DFT results

[DFT-HSE06] monoclinic InGaZnO4 (P2/m, no. 10), oxygen–zinc divacancy, Ga and Zn ordered in rows, charge +1, spin 1/2, on the O site with 2 Ga and 2 Zn at a mean 1.99 Å, about C1 symmetry, nucleus: Zn with 4 O at 1.96 to 2.03 Å, 4.41 Å from the atom with the most spin (remark: the isotropic part lacks core polarization): principal component of A(⁶⁷Zn) with the smallest absolute value = -2.06 MHz, principal component of A(⁶⁷Zn) with the second-largest absolute value = -2.90 MHz, zinc-67 hyperfine interaction along the principal axis of strongest coupling = -3.51 MHz